| Compound | System | Method | Remark | Electronic energy of the product complex relative to the isolated reactants [kJ/mol] |
|---|---|---|---|---|
| wet H3PO4 + H3O⁺ etching of the Si–O bond in Si(OH)2–O of the cyclic strained-SiO2 model Si(OH)2O(SiH2O)2, aqueous | associative mechanism, 3 additional explicit waters, preformed etchant complex at 1 mol/L | ωB97M-V/SMD//B3LYP-D4 | this method missed its lab check | -54.0 |
| cleavage of the Ta–O bond by aqueous HF2⁻ in the TaO(OH)2-OTaO(OH)2 cluster model of Ta2O5 | with 1 additional explicit H₂O, etchant 1 mol/L, path beginning with the incoming ligand binding to the metal | ωB97M-V/SMD//B3LYP-D4 | this method missed its lab check; includes the metal's uptake of water; the metal may hold too few waters; with so few waters the separated reactants lie too high, so the etchant seems too reactive; forms with a further bridge, which can be much lower, were left out | -145.0 |